Computed values

crystal & symmetry & case & theory & remark & result \\
\hline
monoclinic ZrO$_{2}$ & P2$_{1}$/c & $\mathrm{Ti_{Zr}}$ center, energetically preferred configuration in each charge state & DD-r2SCAN & not checked against measurements & transition level ε(-/2-) measured from the VBM 5.53 eV; rate of change with pressure of E$_{T}$ − E$_{V}$ for the (-1/-2) level 37 meV/GPa; d[E$_{C}$ − ε(-1/-2)]/dP -35 meV/GPa \\
substitutional Ti on the W site with an adjacent H adatom in freestanding single-layer 2H-WSe$_{2}$ & - & - & r2SCAN+rVV10 & the same atoms are lower as another defect; not checked against measurements & binding energy (positive if bound) for neutral pair from neutral constituents 1.42 eV \\
adlayer of NbCp on Si-terminated NbSi2(10-12) & - & lateral cell area: 2.05 nm² & optB88-vdW//rev-vdW-DF2 & not checked against measurements & integral formation energy per adsorbate at 0.5 nm⁻², Nb(s)/CH$_{4}$(g)/H$_{2}$(g) references 3.31 eV; integral formation energy per adsorbate at 1.0 nm⁻², Nb(s)/CH$_{4}$(g)/H$_{2}$(g) references 3.32 eV; integral formation energy per adsorbate at 1.5 nm⁻², Nb(s)/CH$_{4}$(g)/H$_{2}$(g) references 3.43 eV; integral formation energy per adsorbate at 3.9 nm⁻², Nb(s)/CH$_{4}$(g)/H$_{2}$(g) references 4.10 eV \\
CoSi$_{2}$(111) (bare, Si-Co-Si termination) & - & Xe atom (no bond to the surface) of reacted XeF2 (split into Xe (with no bond to the surface) and 2 × F (on Si)), areal coverage of 0.91 per square nanometer & PBEsol ΔSCF on r2SCAN+rVV10 geometries & not checked against measurements; other products may be lower & Xe 3d5/2 binding energy shift relative to Xe bonded to 2 F in gas-phase XeF$_{2}$, with the work function of the adsorbate-free surface added -4.58 eV \\